Q: What does PBEsol + a Boltzmann size-effect model give for Mg2Cu [Fddd] (orientation-averaged, single crystal, fully diffuse surfaces, a < b < c) (remark: not checked against measurements; its bulk resistivity comes from a calculation that missed its lab check)?
A: The film resistivity ρ at t = 5 nm, T = 295 K is 17.7 μΩ·cm, the film resistivity ρ at t = 10 nm, T = 295 K is 12.3 μΩ·cm, the film resistivity ρ at t = 20 nm, T = 295 K is 9.16 μΩ·cm and the film resistivity ρ at t = 50 nm, T = 295 K is 7.14 μΩ·cm.